Computed values

crystal & symmetry & case & functional & remark & total magnetic moment change ΔM upon vacancy formation [μ_B] \\
\hline
CaYMnNbO6 & Pc & neutral Nb vacancy & r²SCAN & - & 1 \\
La8ScTi3Ru4O24 & P-1 & neutral missing O atom & r²SCAN & - & -0.09 \\
ScTi3N2 & P63/mmc & neutral missing N atom & r²SCAN & - & 0.00 \\
BeCo2Al6O12 & R-3m & neutral missing O atom & r2SCAN+U & - & 0.00 \\
Mg3MnO4 & I4/mmm & neutral missing O atom & r2SCAN+U & - & 0.00 \\
PbCd2HfO6 & P21/c & neutral missing O atom & r²SCAN & - & 0.00 \\
ScIn(BO3)2 & R-3 & neutral O vacancy & r²SCAN & - & 0.00 \\
Li2MgHfZrN4 & P3m1 & neutral missing N atom & r²SCAN & - & 0.00 \\
Ra3SnSi3Se & Pnma & neutral missing Se atom & r2SCAN+rVV10 & - & 0.00 \\
NiPt8 & I4/mmm & neutral missing Ni atom & r²SCAN & - & -3.02 \\
TaAsO5 & C2 & neutral O vacancy & r²SCAN & - & 0.00 \\
Ir2Zn2Al & I4/mmm & neutral missing Zn atom & r²SCAN & - & 0.00 \\
L12 Pt3In & Pm-3m & neutral missing Pt atom & r²SCAN & - & 0.00 \\
LiSr2BiSe & P63/mmc & neutral missing Se atom & r²SCAN & - & 0.00 \\
La2Pd2S5 & P42/m & neutral missing S atom & r2SCAN+rVV10 & - & 0.00 \\
PdMo13S26 & R3 & neutral missing S atom & r2SCAN+rVV10 & - & 0.00 \\
CaCeTiN3 & C2/c & neutral missing N atom & r²SCAN & - & 1 \\
Nd24C2O35 & P-1 & neutral missing Nd atom & r²SCAN & 4f moments left out & 1 \\
Na2BaCuGaSi3 & Pmn21 & neutral missing Cu atom & r²SCAN & - & 0.00 \\
ScHfN2 & I41/amd & neutral missing N atom & r²SCAN & - & 0.00 \\
CsAsO3 & Pbcm & neutral missing O atom & r2SCAN+rVV10 & - & 0.00 \\
Li2ZrTeO6 & R3 & neutral missing O atom & r²SCAN & - & 0.00 \\
Cu2Ga2Te3S & C2 & neutral missing Te atom & r2SCAN+rVV10 & - & 0.00 \\
PbTi15O32 & P-4m2 & neutral missing O atom & r²SCAN & - & 0.00 \\